First-principles data

We ran r2SCAN on HSE06 geometries on Na on Zn's site next to Na on Zn's site in wurtzite ZnO (P63mc) (charge -1, spin 1/2, about Cs symmetry, nucleus: Zn with 4 O at 1.96 to 1.98 Å, 4.81 Å from the atom with the most spin, mean of 2 alike) and found that its ⁶⁷Zn quadrupolar coupling constant C_Q is -2.77 MHz and its Voronoi spin population of the atom is 0.003 electrons.
When the band of the O-H stretch of weakly hydrogen-bonded OH bonded to Si (the lower in wavenumber of 2 such; one mode per cell) at the reacting site before the step O-H* + Ir(MeCp)(chd) → O-Ir(chd)* + MeCpH (chd = 1,3-cyclohexadiene) on hydroxylated α-cristobalite SiO₂(101) (single silanols, 4.9 OH/nm²) (in-plane cell area of 1.6 nm²) is calculated with rev-vdW-DF2, the d_avg of the bonds involved in the stretching mode is 0.981 angstrom.
We ran LDA on r2SCAN+rVV10 geometries on a shorted capacitor of polar (Pca21) Hf0.5Zr0.5O2 (111) between Pt(111) electrodes (6 cation planes thick, ordered alloy, fcc Pt strained to fit the film, abrupt single-domain model, polarization counted from cubic fluorite, with 1 O added for each outermost cation at its top interface, at the bottom electrode) (remark: the same calculation in r2SCAN+rVV10 missed its lab check; an electrode reconstructed; includes any change in the interface's bonding) and found that its electron barrier change ΔΦ_n upon polarization switching (away from the electrode minus toward it) is 0.19 eV.
We ran DFT-LDA on polar orthorhombic (Pca21) Hf0.5Zr0.5O2 with uncompensated vacancies on 3.12% of the O sites ((001) film at -2% biaxial strain, one quasi-random Hf16Zr16O62 cell, single domain, axis 1 the long one and 3 along the polarization as counted from fluorite) (remark: not checked against measurements) and found that its elastic constant C11 is 455 GPa, its elastic constant C22 is 393 GPa, its elastic constant C33 is 384 GPa, its elastic constant C23 is 147 GPa, its elastic constant C13 is 152 GPa and its elastic constant C12 is 213 GPa.
We ran PBEsol on HSE06 geometries on an O vacancy with added F (charge +1; 1.9 Å into the amorphous InGaZnO4 from the interface; nearest its centre are F at 0.0 Å, Zn at 2.2 Å and In at 2.3 Å) in a stack of model 2 of the amorphous SiO₂/amorphous InGaZnO₄ heterostructure (remark: atoms' shifts narrowly missed their lab check; one small model of the interface) and found that its defect-induced O 1s BE shift in the initial-state approximation (one atom, 3.2 Å from the defect center) is 0.04 eV and its defect-induced In 3d BE shift in the initial-state approximation (one atom, 3.2 Å from the defect center) is 0.16 eV.
We ran r²SCAN on HfO₂ (polar orthorhombic Pca2₁) doped with Pr on 18.8% of the cation sublattice and charge-balanced by vacancies on 4.69% of O sites (fully relaxed, single Hf₂₆Pr₆O₆₁ SQS) (remark: the polar phase is strongly distorted) and found that its mean static dielectric constant at fixed strain is 24.0, its static dielectric constant along the long a axis at fixed strain is 22.5, its static relative permittivity ε_r along the b axis at constant strain is 24.7 and its ε_cc(0) at fixed strain, c being the polar axis is 24.7.
We ran rev-vdW-DF2 on the reaction Al(acac)Cl2* → Al(acac)Cl* + Cl* on Al/Cu-terminated θ-CuAl2(101) (acac: acetylacetonate) (remark: this method puts whole depositions too far uphill) and found that its ΔE of reaction with adsorbates at infinite separation is -0.45 eV.
We ran r2SCAN ΔSCF on an Al-for-B substitution neighboring an O-for-N substitution (Al_{B}–O_{N}) in h-BN (at the measured lattice, charge -1, atom: B with 2 N at 1.42 to 1.44 Å and 1 O at 1.43 Å, 1.4 Å from the defect) (remark: such values missed their lab check, which had only other elements) and found that its initial-state term of ΔE_B(B 1s) (defective minus perfect crystal) is 0.59 eV.
We ran HSE on a F-for-O substitution neighboring a P-for-Si substitution (F_{O}–P_{Si}) in orthorhombic N₂OSi₂ (Cmc2₁, No. 36) (energetically preferred configuration in each charge state) (remark: not checked against measurements) and found that its ΔE^f (q = -2, E_F = E_v, hydrostatic, ΔV/V_0 = -1.5%) is 255 meV, its ΔE^f (q = -2, E_F = E_v, hydrostatic, ΔV/V_0 = +1.5%) is -242 meV, its change in defect formation energy at -2% biaxial strain in the (001) plane for charge state -2, with the Fermi level at the VBM is 529 meV, its change in defect formation energy at +2% biaxial strain in the (001) plane for charge state -2, with the Fermi level at the VBM is -490 meV, its formation energy relative to the unstrained crystal at -1% strain under [100] uniaxial stress, charge -2, Fermi energy at the valence band edge is 85 meV and its formation energy relative to the unstrained crystal at +1% strain under [100] uniaxial stress, charge -2, Fermi energy at the valence band edge is -104 meV.
We ran transition-state theory with Eckart tunneling on PW6B95-D3(BJ)//ωB97X-D3(BJ) on the exchange reaction Ta(CH₃O)₅(g) + Si₂H₆(g) → TaH(CH₃O)₄(g) + CH₃OSiH₂SiH₃(g) (remark: not checked against measurements) and found that its log10 k at 100 °C (high-pressure limit, k in cm³ molecule⁻¹ s⁻¹) is -19.2, its log10 k at 200 °C (high-pressure limit, k in cm³ molecule⁻¹ s⁻¹) is -18.5, its log10 k at 300 °C (high-pressure limit, k in cm³ molecule⁻¹ s⁻¹) is -17.9 and its log10 k at 400 °C (high-pressure limit, k in cm³ molecule⁻¹ s⁻¹) is -17.6.
When the gas-phase dissociative ionization e⁻ + VCl3(OtBu) → VCl2(OtBu)⁺ + Cl + 2 e⁻ is calculated with PBE0-D3(BJ)//ωB97X-D3(BJ) (remark: not checked against measurements), the thermochemical threshold E_th(0 K) is 11.30 eV.
When B on Ga's site next to Be on Ga's site in wurtzite GaN (P63mc) (charge 0, Cs symmetry, local vibrational mode: the 8th highest of 11, in a phonon gap) is calculated with r²SCAN (remark: its lab check passed, but had no case like this), the Δω_harm (¹¹B→¹⁰B at defect B) is 0.7 cm-1.
We ran binary-encounter-Bethe (BEB) theory on G0W0 levels//ωB97X-D3(BJ) on gaseous AlCl(NH3) (name: amminechloroaluminium) (remark: this method missed its lab check) and found that its maximum of the total ionization cross section σ_ion(E) for electron collisions is 11.0 Å².
We ran rev-vdW-DF2 on the reaction SiCl4* → SiCl3* + Cl* on Si-terminated Mo3Si(110) precovered with 7.4 Br per nm² (1.35 nm² cell) (remark: this method missed its lab check on clean surfaces' barriers; the saddle has no imaginary mode on a rigid slab; the layer rearranges into a higher form than its reference, and a lower one may exist; a lower path may have been missed) and found that its E_a from the adsorbed reactant is 2.48 eV and its apparent activation energy relative to the gas-phase reactant is 2.14 eV.
When a Ga atom (bonded to 5 O; 3.93 Å from the defect) at interstitial H (charge -1; as a hydroxyl; nearest metals Ga at 2.4 Å, Ga at 2.5 Å, Ga at 2.8 Å, In at 2.9 Å and In at 3.2 Å) in amorphous In-Ga oxide (In:Ga = 1:2) is calculated with LAK on r2SCAN geometries (remark: such values missed their lab check; a learned potential made the glass; metals trap two of the electrons, and in HSE06 such forms are almost never as stable as charge +1; includes a lasting rearrangement of the glass), the NQCC C_Q for Ga-71 is 9.8 MHz.
We ran DFT-LDA on Zn/Zr co-substituted wurtzite GaN with cation-site fractions of 8.33% Zn and 8.33% Zr ((0001) film, +2% biaxial strain, one Ga₄₀Zn₄Zr₄N₄₈ SQS) (remark: not checked against measurements) and found that its piezoelectric coupling coefficient k_t^2 is 6.1 %.
When the reaction Ru(dmbd)(CO)3* → Ru(dmbd)(CO)2* + CO* on Ru(0001) precovered with 3.8 NH per nm² (1.59 nm² cell, dmbd: 2,3-dimethylbutadiene) is calculated with harmonic transition-state theory on r2SCAN+rVV10//rev-vdW-DF2 (remark: the same calculation in rev-vdW-DF2 missed its lab check on clean surfaces' barriers; a ligand is bound by another atom than usual; may be too fast, as any rise to the separated fragments isn't counted), the log10 of the forward rate constant in s⁻¹ at 200 °C is 10.3, the log10 of the forward rate constant in s⁻¹ at 300 °C is 10.8 and the log10 of the forward rate constant in s⁻¹ at 400 °C is 11.1.
We ran GGA-PBEsol on Al/Ta co-substituted Pca2₁ HfO₂ (Al on 6.25% of cation sites, Ta on 6.25% of cation sites) (in-plane cell vectors of the polar phase's (001) plane scaled by +2% biaxial strain, own orientation of lowest energy, one special quasi-random Hf₂₈Al₂Ta₂O₆₄ cell) (remark: not checked against measurements) and found that its calculated band gap E_g (counting any defect levels) is 3.8 eV.
When a Si-for-Hf substitution neighboring an O vacancy (Si_{Hf}–V_{O}) in HfO₄Zr (Pc, No. 7) (O site, 2 Hf + 1 Zr neighbours at a mean 2.11 Å, net moment 1 μB at charge +1 and 0 μB at charge 0, metastable form at charge +1) is calculated with HISS (remark: it has rearranged away from the named sites; one charge is never the lowest (negative U); this method missed its lab check), the (0/1+) CTL above the VBM is 3.42 eV and the (0/1+) CTL below the CBM is 3.08 eV.
When interstitial O (charge -2; 1.4 Å into the amorphous SiO2 from the interface; nearest its centre are O at 0.0 Å, Si at 1.6 Å and Hf at 2.0 Å) in a stack of a-HfO₂/a-SiO₂ stack is calculated with PBEsol on HSE06 geometries (remark: atoms' shifts narrowly missed their lab check; one small model of the interface; includes a wider rearrangement of the stack), the defect-induced Si 2p BE shift in the initial-state approximation (one atom, 1.6 Å from the defect center) is -0.52 eV, the defect-induced Hf 4f BE shift in the initial-state approximation (one atom, 2.0 Å from the defect center) is -0.61 eV, the defect-induced initial-state O 1s binding-energy shift for one atom 2.6 Å from the defect center (lower-valued of 2 site types at that distance) is -0.57 eV, the defect-induced chemical shift of the oxygen 1s binding energy (initial state, one atom, higher-valued of 2 environments at 2.6 Å from the defect centre) is -0.51 eV, the defect-induced O 1s BE shift in the initial-state approximation (one atom, 2.7 Å from the defect center) is -0.05 eV and the defect-induced O 1s BE shift in the initial-state approximation (one atom, 2.8 Å from the defect center) is -0.87 eV.
We ran r2SCAN on HSE06 geometries on S on O's site next to W on Hf's site in monoclinic HfO2 (P21/c) (charge +1, spin 1/2, on the O site with 4 Hf at a mean 2.20 Å, about C1 symmetry, nucleus: Hf with 7 O at 2.03 to 2.24 Å, 3.23 Å from the atom with the most spin) (remark: hardly checked against measurements for such a metal; the isotropic part lacks core polarization) and found that its A_iso(¹⁷⁷Hf) is 10.1 MHz and its ¹⁷⁷Hf dipolar HFC A_dip (A∥ = A_iso + 2A_dip) is 0.48 MHz.
When gaseous Pt(CH3)CpI2 is calculated with ωB97X-D3(BJ), the μ_tot is 6.54 D.
When CH₂CH₂I adsorbed on CH₂CHCH₂-precovered Ir(111) with 2.9 CH₂CHCH₂ per nm² (in-plane cell area 1.03 nm²) is calculated with rev-vdW-DF2 (remark: this method missed its lab check on clean surfaces; the layer rearranges into a higher form than its reference, and a lower one may exist), the ΔE_form with CH₄, HI and H₂ gases as the energy reference is 0.95 eV and the change in adsorption energy relative to the clean surface (positive = weaker binding) is 0.54 eV.
We ran ωB97M-V/SMD//B3LYP-D4 on the aqueous reaction SiF₃-N(SiH₃)₂ + OH⁻ (Si–N scission, SiN_x cluster model) (associative attack at 1 molar etchant, with 2 more water molecules included explicitly) (remark: this method missed its lab check) and found that its G(reactant complex) − G(separated reactants) at 25 °C is 34.4 kJ/mol, its free energy ΔG of the reaction intermediate referenced to infinitely separated reactants (adduct, 25 °C) is -92.1 kJ/mol, its ΔG‡ of TS2 (Si–N scission with 2 H transfers, 25 °C) measured from the separated reactants is -9.1 kJ/mol and its G_rel of the product complex (25 °C, reference: infinitely separated reactants) is -108.8 kJ/mol.
When a Pd-for-Al substitution (Pd_{Al}) in cubic Al₄AsSb₃ (P4̄3m, No. 215) (chemically ordered alloy) is calculated with HSE, the maximum stable charge state is 1 e.
When an ordered monolayer of the amine C18H39N (R-NH2 → RNH2*, R = octadecyl) on clean ZrN(100) (packing density 3.18 molecules/nm², 1 per supercell) is calculated with rev-vdW-DF2 (remark: not checked against measurements), the per-molecule reaction energy ΔE_r (from the uncoated surface and gaseous reactant, ΔE_r < 0 favorable) is -2.44 eV, the monolayer formation energy per unit area from the uncoated surface and the gas (negative if favourable) is -7.8 eV/nm² and the work function of the bare surface is 2.73 eV.
When a single Rh-for-Si substitution in the terminating Co/Si plane of CoSi(100) is calculated with r2SCAN+rVV10 on rescaled rev-vdW-DF2 geometries (remark: the same calculation in rev-vdW-DF2 missed its lab check on pure metals; the slab may have a lower magnetic state; the clean slab may be magnetic), the energy to replace one silicon atom with rhodium using the elemental solids as reservoirs is 1.89 eV.
When CH₃CH(CH₃)OH(ads) → CH₃C(CH₃)OH(ads) + H(ads) on Rh(111) with 1.3 nm⁻² of preadsorbed hexafluoroacetylacetonate (1.57 nm² cell, hfac: hexafluoroacetylacetonate) is calculated with RPBE//rev-vdW-DF2 (remark: the clean surface's cell may differ in width), the ΔΔE_TS (covered − clean, each vs. gas phase) is -0.09 eV.
When P in an interstitial position (Pᵢ) in orthorhombic Si₂Ti (Fddd, No. 70) (P on the Si site with the host atom pushed off it, p(P2) = 1 bar, assuming no compound formation) is calculated with r²SCAN (remark: not checked against measurements; the lowest interstitial has a host atom off its site, which may take a high barrier to reach; in the undisturbed crystal it would dissolve less, bind to vacancies more strongly and perhaps move faster), the base-10 logarithm of the solid solubility of phosphorus at 100 °C in atoms per matrix atom is -18.5, the base-10 logarithm of the solid solubility of phosphorus at 400 °C in atoms per matrix atom is -12.0 and the base-10 logarithm of the solid solubility of phosphorus at 800 °C in atoms per matrix atom is -8.9.
We ran HSE on Se on N's site in β-Si3N4 (P63/m) (charge +2, spin 1/2, on the N site with 3 Si at a mean 1.73 Å, about C3h symmetry, nucleus: Se with 3 Si at 2.25 Å, part of the defect and with the most spin) (remark: the isotropic part lacks core polarization; in a test radical the isotropic part was over 25% off the all-electron value) and found that its smallest-magnitude principal value of the ⁷⁷Se hyperfine tensor is -184 MHz, its intermediate-magnitude principal value of the ⁷⁷Se hyperfine tensor is -184 MHz and its principal value of A(⁷⁷Se) with the largest magnitude is 811 MHz.
We ran GGA-PBEsol on the non-polar Pbcn phase of Hf₀.₅Zr₀.₅O₂ with 6.25% of the cations replaced by Ba and 12.5% by Nb (fully relaxed, single Hf₁₃Zr₁₃Nb₄Ba₂O₆₄ SQS) (remark: not checked against measurements) and found that its energy difference from the polar Pca2_1 phase, E − E(Pca2_1) is 12.3 meV per formula unit.
We ran r²SCAN on Ni at the Σ19 (331)[1-10] symmetric tilt grain boundary in fcc Cu (one solute atom per 1.11 nm²) (remark: only its sign was checked against measurements) and found that its Rice-Wang change in cleavage work per impurity atom (negative when embrittling), impurity at its minimum-energy site on either cleaved surface is 0.08 eV and its work of separation with solute minus that without, per area (solute at the most stable site of either fracture surface) is 0.01 J m⁻².